Within DFT (PBE), Al5PAs2Sb2 (Imm2, No. 44) is found to have a ρ of 3.653 g/cm³, an average nearest-neighbor distance ⟨dNN⟩ of 2.488 angstrom, a cell length a of 4.161 angstrom, a lattice parameter b of 20.89 angstrom, a c-axis lattice parameter of 5.848 angstrom and an average Al-site bond length (4 nearest neighbors) of 2.551 angstrom.

Within DFT (PBEsol), Cu6NBr3 (Fm-3m, No. 225) is found to have a V/N of 16.5 Å³/atom.

Within r²SCAN+rVV10, In2B3N3As2 (R3m, No. 160) (at 1.5 GPa) (remark: doubtful) is found to have a DOS within ~0.2 eV of EF of 0.142 states/eV per atom.

Within revTPSS, La2PbTiO6 (R-3, No. 148) is found to have a theoretical direct gap Eg,dir of 2.221 eV.